{"compound": "TiSi", "space_group": "Pnma", "system": "free-standing 1.36 nm diameter [010] nanowire, 36 atoms per repeat, as Ti18Si18", "method": "RPBE on rescaled r²SCAN geometries", "remark": "functionals differ widely on its moments", "density of states at the Fermi level [states/(eV atom)]": 0.668}
{"compound": "AlOs", "space_group": "#221", "system": "isolated [111] wire in vacuum, 0.96 nm in diameter,, 28 atoms per unit cell, composition Al14Os14", "method": "RPBE on rescaled r²SCAN geometries", "remark": "functionals differ widely on its moments", "density of states at the Fermi level [states/(eV atom)]": 0.920}
{"compound": "Ta", "space_group": "Im-3m", "system": "randomly placed Ir atoms on Ta sites, 3.0 per 100 lattice sites", "method": "PBEsol", "density of states at the Fermi level [states/(eV atom)]": 1.1}
{"compound": "AlRh", "space_group": "#221", "system": "titanium atoms randomly occupying aluminum lattice sites, concentration 12% on the aluminum sublattice, 6.1 per 100 sites overall", "method": "r²SCAN on PBEsol geometries", "density of states at the Fermi level [states/(eV atom)]": 0.35}
{"compound": "Ir36Ta54N10 (amorphous)", "system": "liquid-quenched", "method": "LDA on PBEsol geometries", "remark": "not fully relaxed; a learned potential made the glass", "N(EF) [states/(eV atom)]": 0.63}
{"compound": "NbAs", "space_group": "#109", "system": "freestanding 1.13 nm thick membrane with (112) surface orientation, made, non-symmetric slab, 10 layers of atoms, niobium-terminated upper face decorated with ordered nitrogen adatoms at an areal density of 3.2 nm⁻²", "method": "RPBE on rescaled r²SCAN geometries", "remark": "functionals differ widely on its moments", "DOS at EF per conductor atom [states/(eV atom)]": 0.539}
{"compound": "Al", "space_group": "#225", "system": "cobalt atoms randomly occupying aluminum lattice sites, c = 2.9/100 per lattice site, FM starting guess", "method": "r²SCAN on PBEsol geometries", "remark": "this functional tends to overestimate metals' moments", "density of states at the Fermi level [states/(eV atom)]": 0.36}
{"compound": "Rh", "space_group": "#225", "system": "ruthenium atoms randomly occupying rhodium lattice sites, 12.0 defects per 100 lattice sites", "method": "PBEsol", "density of states at the Fermi level [states/(eV atom)]": 1.1}
{"compound": "CoSi", "space_group": "#198", "system": "freestanding 1.75 nm thick membrane with (100) surface orientation, made, 32 atomic layers thick, Co/Si termination on both sides, each cut 0.87 Å above the adjacent Co/Si layer, ordered N adsorption on the top side at a coverage of 5.2 atoms/nm²", "method": "r2SCAN", "remark": "magnetic here, unlike the bulk, perhaps spuriously; functionals differ widely on its moments", "DOS at EF per conductor atom [states/(eV atom)]": 0.250}
{"compound": "NiSi", "space_group": "#62", "system": "molybdenum atoms randomly occupying nickel lattice sites, concentration 24% on the nickel sublattice, 12.0 per 100 sites overall", "method": "PBEsol", "remark": "a cell changed shape, which a film might not allow", "density of states at the Fermi level [states/(eV atom)]": 0.41}
{"compound": "TiSi2", "space_group": "Cmcm", "system": "free-standing 1.04 nm diameter [100] nanowire, 21 atoms per repeat, as Ti7Si14", "method": "r2SCAN", "density of states at the Fermi level [states/(eV atom)]": 0.317}
{"compound": "Al3Ru2", "space_group": "#139", "system": "isolated [110] wire in vacuum, 1.21 nm in diameter,, 37 atoms per unit cell, composition Al22Ru15", "method": "r2SCAN", "remark": "magnetic here, unlike the bulk, perhaps spuriously; functionals differ widely on its moments", "density of states at the Fermi level [states/(eV atom)]": 0.379}
{"compound": "Mo", "space_group": "#229", "system": "niobium atoms randomly occupying molybdenum lattice sites, 12.0 defects per 100 lattice sites", "method": "PBEsol", "density of states at the Fermi level [states/(eV atom)]": 0.52}
{"compound": "Ti48Si12O40 (amorphous)", "system": "liquid-quenched", "method": "LDA on PBEsol geometries", "remark": "a learned potential made the glass", "N(EF) [states/(eV atom)]": 0.56}
{"compound": "Os2Al3", "space_group": "I4/mmm", "system": "free-standing 0.63 nm diameter [110] nanowire, 10 atoms per repeat, as Al6Os4", "method": "PBEsol on rescaled r²SCAN geometries", "remark": "functionals differ widely on its moments", "density of states at the Fermi level [states/(eV atom)]": 0.724}
{"compound": "TaN", "space_group": "Fm-3m", "system": "free-standing 0.22 nm thick (100) film, 1 atomic layer", "method": "RPBE on rescaled r²SCAN geometries", "density of states at the Fermi level [states/(eV atom)]": 0.641}
{"compound": "Ti", "space_group": "P63/mmc", "system": "free-standing 0.76 nm thick (10-10) film, 6 atomic layers, both faces Ti-terminated and cut 0.85 Å above the next layer", "method": "RPBE on rescaled r²SCAN geometries", "remark": "a lower magnetic state may have been missed; the relaxation wasn't fully converged; functionals differ widely on its moments", "density of states at the Fermi level [states/(eV atom)]": 1.54}
{"compound": "Co", "space_group": "#194", "system": "freestanding 0.79 nm thick membrane with (0001) surface orientation, made, 4 atomic planes, ordered array of 9.6 O adatoms per nm² on the upper surface", "method": "RPBE on rescaled PBEsol geometries", "DOS at EF per conductor atom [states/(eV atom)]": 0.855}
{"compound": "PdSi", "space_group": "#62", "system": "freestanding 0.52 nm thick membrane with (010) surface orientation, made, 3-layer slab", "method": "PBEsol on rescaled r²SCAN geometries", "density of states at the Fermi level [states/(eV atom)]": 0.342}
{"compound": "Cu", "space_group": "#225", "system": "germanium atoms randomly occupying copper lattice sites, 12.0 defects per 100 lattice sites", "method": "LDA on PBEsol geometries", "density of states at the Fermi level [states/(eV atom)]": 0.30}
{"compound": "AlNb3", "space_group": "#223", "system": "chemical (antisite) disorder, LRO parameter 0.75, ordered = 1, random = 0", "method": "r²SCAN on PBEsol geometries", "density of states at the Fermi level [states/(eV atom)]": 0.92, "energy per atom relative to the perfect crystal [eV atom⁻¹]": 0.014}
{"compound": "Al2Cu", "space_group": "#140", "system": "hafnium atoms randomly occupying aluminum lattice sites, concentration 18% on the aluminum sublattice, 11.9 per 100 sites overall", "method": "LDA on PBEsol geometries", "density of states at the Fermi level [states/(eV atom)]": 0.42}
{"compound": "WC", "space_group": "P-6m2", "system": "free-standing 1.59 nm diameter [0001] nanowire, 54 atoms per repeat, as W27C27", "method": "RPBE on rescaled r²SCAN geometries", "remark": "functionals differ widely on its moments", "density of states at the Fermi level [states/(eV atom)]": 0.601}
{"compound": "Ru72Ta18C10 (amorphous)", "system": "liquid-quenched", "method": "LDA on PBEsol geometries", "remark": "a learned potential made the glass", "N(EF) [states/(eV atom)]": 0.81}